Simulation summary

r2SCAN meta-GGA predicts that LaMg₉Pd₃ (space group No. 12) has a width of hyperbolic range of 0.00 eV and a mean interband ε2 from 800 to 2500 nm of 53. r2SCAN meta-GGA gives Y₂RuGe (space group No. 38) an elastic constant (C11) of 112 GPa, an elastic constant (C12) of 83.7 GPa, an elastic constant (C13) of 77.8 GPa, an elastic constant (C22) of 140 GPa, an elastic constant (C23) of 55.6 GPa and an elastic constant (C33) of 123 GPa. HSE06 hybrid DFT predicts that Sr₂NpTiO₆ (space group No. 12) has a computed band gap of 2.92 eV. r2SCAN meta-GGA predicts that Ti3VMo4 (space group Immm) has an interband ε2 (0.5 eV) of 76, an interband ε2 (0.75 eV) of 59, an interband ε2 (1 eV) of 39, an interband ε2 (1.25 eV) of 33, an interband ε2 (1.5 eV) of 28 and an interband ε2 (2 eV) of 27. r2SCAN shifted to the HSE06 gap predicts that Cs₃K₃HgF₈ (space group No. 166) has a refractive index at long wavelengths of 1.47, an electronic permittivity of 2.17, a refractive index at 589 nm of 1.48, a birefringence at long wavelengths of 0.005, a birefringence at 589 nm of 0.005 and a Abbe number of 63. r2SCAN meta-GGA predicts that Nb₂NiPd (space group No. 123) has a states at the Fermi level per eV per atom of its element (Nb 4d) of 1.11, a states at the Fermi level per eV per atom of its element (Ni 3d) of 0.76 and a states at the Fermi level per eV per atom of its element (Pd 4d) of 0.28. r2SCAN+rVV10 predicts that TcH3C2O2Cl2 (space group P-1) has an electron effective mass of 33.00 m_e. r2SCAN+U+rVV10 predicts that Rb₂Cu₂NiCl₆ (space group No. 2) has a field gradient Vzz (Rb) of 1.74 ×10²¹ V/m², a field gradient's asymmetry (Rb) of 0.31, a quadrupole coupling size (Rb) of 5.61 MHz, a highest NQR line (Rb) of 2.85 MHz, a field gradient Vzz (Cu) of 11.9 ×10²¹ V/m² and a field gradient's asymmetry (Cu) of 0.05. r2SCAN meta-GGA gives Li4Ti3S8 (space group R-3m) an electron effective mass of 0.67 m_e. r2SCAN meta-GGA gives CaGeAs (space group No. 129) a width of hyperbolic range of 0.34 eV and a mean interband ε2 from 800 to 2500 nm of 3.0. r2SCAN meta-GGA gives Ca2Zn3GaAl4 (space group P-4m2) an electrons per atom (filled shells, Al 3p) of 2.9 and a band centre from the Fermi level (filled shells, Al 3p) of -2.79 eV. r2SCAN meta-GGA predicts that SrRuN₃ (space group No. 10) has a colour CIELAB (L*) of 72, a colour CIELAB (a*) of 0.00, a colour CIELAB (b*) of -3 and a colour CIELAB (C*) of 3.